DFT results

## PtCu5 (P2/m)
PET-OMAD-S (machine-learned potential) results
polycrystalline shear modulus in the Voigt-Reuss-Hill approximation: 54.63 GPa
aggregate Young's modulus Y (VRH): 147.8 GPa
Poisson's ratio from the Hill-averaged bulk and shear moduli: 0.353
aggregate compressional wave velocity V_P: 4.526 km/s
polycrystalline transverse sound velocity: 2.157 km/s
Debye temperature Θ_D from the average sound velocity: 314.7 K

## Ag3Cu2 intermetallic (No. 139)
MACE-MPA-0 (machine-learned potential) results
polycrystalline shear modulus in the Voigt-Reuss-Hill approximation: 28.37 GPa
aggregate Young's modulus Y (VRH): 77.37 GPa
stiffness matrix element C11: 131.3 GPa
stiffness matrix element C12: 62.07 GPa
stiffness matrix element C13: 89.44 GPa
stiffness matrix element C33: 105.5 GPa

## VCr2Mn (I4/mmm)
PET-OMat-S (machine-learned potential) results
polycrystalline shear modulus in the Voigt-Reuss-Hill approximation: 108.1 GPa
aggregate Young's modulus Y (VRH): 277.3 GPa
stiffness matrix element C11: 350.6 GPa
stiffness matrix element C12: 172.6 GPa
stiffness matrix element C13: 114.7 GPa
stiffness matrix element C33: 409.1 GPa

## Ni8CuAu2 intermetallic (No. 12)
PET-OMat-S (machine-learned potential) results
polycrystalline shear modulus in the Voigt-Reuss-Hill approximation: 62.53 GPa
aggregate Young's modulus Y (VRH): 168.3 GPa
highest Gamma-point phonon wavenumber of the calculated cell: 254.3 1/cm
mixing energy relative to Ni8Cu3 and Ni8Au3 in the C2/m structure: -5.446 meV atom⁻¹
Poisson's ratio from the Hill-averaged bulk and shear moduli: 0.346
aggregate compressional wave velocity V_P: 4.804 km/s

## Ag2Zn8Ga intermetallic (No. 12)
PET-OMAD-S (machine-learned potential) results
polycrystalline shear modulus in the Voigt-Reuss-Hill approximation: 16.69 GPa
aggregate Young's modulus Y (VRH): 47.09 GPa
Poisson's ratio from the Hill-averaged bulk and shear moduli: 0.410
aggregate compressional wave velocity V_P: 3.639 km/s
polycrystalline transverse sound velocity: 1.419 km/s
Debye temperature Θ_D from the average sound velocity: 195.4 K

## RbNaMg2P2 (rubidium sodium magnesium phosphide) (No. 99)
PET-OMat-S+D3(BJ) (machine-learned potential) results
polycrystalline shear modulus in the Voigt-Reuss-Hill approximation: 16.25 GPa
aggregate Young's modulus Y (VRH): 40.54 GPa
stiffness matrix element C11: 80.23 GPa
stiffness matrix element C12: 7.28 GPa
stiffness matrix element C13: 17.40 GPa
stiffness matrix element C33: 25.29 GPa

## LaAuAs (P63/mmc)
SevenNet-l3i5 (machine-learned potential) results
remark: doubtful: it relaxed to a cell whose proportions differ from the given one's by over 8%
polycrystalline shear modulus in the Voigt-Reuss-Hill approximation: 26.04 GPa
aggregate Young's modulus Y (VRH): 69.54 GPa
stiffness matrix element C11: 135.7 GPa
stiffness matrix element C12: 76.55 GPa
stiffness matrix element C13: 45.26 GPa
stiffness matrix element C33: 74.80 GPa

## Sr2CuSi2O7 (No. 113)
MACE-MPA-0 (machine-learned potential) results
polycrystalline shear modulus in the Voigt-Reuss-Hill approximation: 36.29 GPa
aggregate Young's modulus Y (VRH): 95.43 GPa
stiffness matrix element C11: 136.2 GPa
stiffness matrix element C12: 70.26 GPa
stiffness matrix element C13: 56.34 GPa
stiffness matrix element C33: 134.9 GPa

## Ni5Pd3Au6Al2 intermetallic (No. 5)
PET-OMat-S (machine-learned potential) results
polycrystalline shear modulus in the Voigt-Reuss-Hill approximation: 39.23 GPa
aggregate Young's modulus Y (VRH): 108.7 GPa
highest Gamma-point phonon wavenumber of the calculated cell: 263.9 1/cm
mixing energy relative to Pd4Au3Al and Ni4Au3Al in the I4/mmm structure: 22.44 meV atom⁻¹
Poisson's ratio from the Hill-averaged bulk and shear moduli: 0.385
aggregate compressional wave velocity V_P: 4.001 km/s

## BaIr4Si4 (I4/m)
SevenNet-l3i5 (machine-learned potential) results
polycrystalline shear modulus in the Voigt-Reuss-Hill approximation: 44.70 GPa
aggregate Young's modulus Y (VRH): 121.8 GPa
stiffness matrix element C11: 190.7 GPa
stiffness matrix element C12: 140.7 GPa
stiffness matrix element C13: 116.0 GPa
stiffness matrix element C33: 201.3 GPa

## Cd3Zn3TeS3Se2 (No. 8)
Stillinger-Weber (force field) results
polycrystalline shear modulus in the Voigt-Reuss-Hill approximation: 35.30 GPa
aggregate Young's modulus Y (VRH): 90.37 GPa
highest Gamma-point phonon wavenumber of the calculated cell: 424.8 1/cm
mixing energy relative to Cd3Zn3S4Se2 and Cd3Zn3Te4Se2 in the Cm structure: 6.572 meV atom⁻¹
Poisson's ratio from the Hill-averaged bulk and shear moduli: 0.280
aggregate compressional wave velocity V_P: 4.748 km/s

## Cs2Sr2PAs (No. 99)
SevenNet-l3i5+D3(BJ) (machine-learned potential) results
polycrystalline shear modulus in the Voigt-Reuss-Hill approximation: 5.03 GPa
aggregate Young's modulus Y (VRH): 13.76 GPa
stiffness matrix element C11: 31.29 GPa
stiffness matrix element C12: 6.97 GPa
stiffness matrix element C13: 11.20 GPa
stiffness matrix element C33: 34.28 GPa

## Hf5Zn3 (P4/mmm)
MACE-MPA-0 (machine-learned potential) results
polycrystalline shear modulus in the Voigt-Reuss-Hill approximation: 44.03 GPa
aggregate Young's modulus Y (VRH): 116.9 GPa
stiffness matrix element C11: 165.9 GPa
stiffness matrix element C12: 71.25 GPa
stiffness matrix element C13: 105.3 GPa
stiffness matrix element C33: 120.2 GPa

## CaPdSeO6 (No. 149)
MACE-MPA-0 (machine-learned potential) results
polycrystalline shear modulus in the Voigt-Reuss-Hill approximation: 49.66 GPa
aggregate Young's modulus Y (VRH): 128.0 GPa
stiffness matrix element C11: 226.6 GPa
stiffness matrix element C12: 89.64 GPa
stiffness matrix element C13: 56.12 GPa
stiffness matrix element C33: 116.0 GPa

## Rb2PdH4 (P42/mnm)
SevenNet-l3i5 (machine-learned potential) results
polycrystalline shear modulus in the Voigt-Reuss-Hill approximation: 5.88 GPa
aggregate Young's modulus Y (VRH): 15.66 GPa
stiffness matrix element C11: 24.28 GPa
stiffness matrix element C12: 14.33 GPa
stiffness matrix element C13: 9.94 GPa
stiffness matrix element C33: 23.65 GPa

## Ti3Fe5RuGe3 (titanium iron ruthenium germanide) (No. 44)
BEEF-vdW results
polycrystalline shear modulus in the Voigt-Reuss-Hill approximation: 124.0 GPa
aggregate Young's modulus Y (VRH): 310.9 GPa
highest Gamma-point phonon wavenumber of the calculated cell: 312.9 1/cm
Poisson's ratio from the Hill-averaged bulk and shear moduli: 0.253
aggregate compressional wave velocity V_P: 6.762 km/s
polycrystalline transverse sound velocity: 3.888 km/s